DFT results

crystal & space group & case & theory & remark & surface energy [J/m2] \\
\hline
Al2S3 & R-3c & (0001) surface, 5.4 Å film & DFT (LDA) & doubtful: it includes the strain energy of another functional's geometry & 0.63 \\
ZrVWC$_2$(11$\bar{2}$0) surface & R3m, no. 160 & film 4.6 angstroms in thickness & SevenNet-l3i5 (machine-learned potential) & - & 3.06 \\
Al$_5$P$_4$As(100) surface & I$\bar{4}$, no. 82 & film 13.1 angstroms in thickness & SevenNet-0 (machine-learned potential) & - & 1.38 \\
Ga$_2$InPAs$_2$(100) surface & I$\bar{4}$m2, no. 119 & film 6.1 angstroms in thickness & PBE+D3(BJ) & doubtful: it includes the strain energy of another functional's geometry & 0.86 \\
Si$_2$CGe(110) surface & Pmc2$_1$, no. 26 & film 6.0 angstroms in thickness & DFT-PBE & - & 0.86 \\
SrCo2As2 & I4/mmm & (101) surface, 7.4 Å film & DFT-r2SCAN & doubtful: it includes the strain energy of another functional's geometry & 1.00 \\
zabuyelite (Li2CO3) & C2/c & (001) surface, 11.2 Å film & DFT-PBE & doubtful: it includes the strain energy of another functional's geometry & 0.18 \\
rock-salt lead sulphide(001) surface & - & film 12.0 angstroms in thickness & DFT-r2SCAN & - & 0.20 \\
Th$_2$SiGe(010) surface & Pmc2$_1$, no. 26 & film 5.9 angstroms in thickness & DFT-r2SCAN & - & 1.45 \\
Li$_2$Pt(11$\bar{2}$0) surface & P6/mmm, no. 191 & film 8.3 angstroms in thickness & DFT-PBE & doubtful: it includes the strain energy of another functional's geometry & 0.86 \\
H$_2$Cd$_2$O$_2$BrCl(11$\bar{2}$0) surface & P3m1, no. 156 & film 7.4 angstroms in thickness & SevenNet-0+D3(BJ) (machine-learned potential) & - & 0.47 \\
lanthanum tantalate(010) surface & C2/c, no. 15 & film 5.7 angstroms in thickness & DFT-r2SCAN & - & 1.13 \\
wurtzite cadmium telluride(10$\bar{1}$0) surface & - & film 16.2 angstroms in thickness & DFT-r2SCAN & doubtful: it includes the strain energy of another functional's geometry & 0.24 \\
rock-salt TiN & Fm-3m & (001) surface, 18.9 Å film & MEAM (force field) & - & 1.30 \\
Cd$_2$SSe(11$\bar{2}$0) surface & R3m, no. 160 & film 4.3 angstroms in thickness & WC & doubtful: it includes the strain energy of another functional's geometry & 0.29 \\
Ti$_2$Ni$_2$GeSi(010) surface & P2$_1$/m, no. 11 & film 5.5 angstroms in thickness & DFT-r2SCAN & - & 2.53 \\